Simulation summary

Task: estimate the BEEF-vdW result for ordered Mn3Si0.5Ge0.5C in I-42m, #121 (remark: doubtful: it includes the strain energy of another functional's geometry).
Answer: enthalpy of mixing ΔH_mix from the I4/mcm end members Mn3GeC and Mn3SiC -24.52 meV per atom